Simulation summary

Crystal, Space group, System, Functional, Result
Ca2NiIrSb2, "Ibam, No. 72", Mössbauer signal from 193Ir nuclei, r2SCAN, quadrupole splitting (Ir) -1.42 mm/s; field gradient Vzz (Ir) -9.16 ×10²¹ V/m²; field gradient's asymmetry (Ir) 0.23
Sr2VN3, "C2/c, No. 15", interstitial H, DD-RSH-CAM, transition level below conduction band (+1/0) 0.90 eV; transition level below conduction band (0/-1) 0.38 eV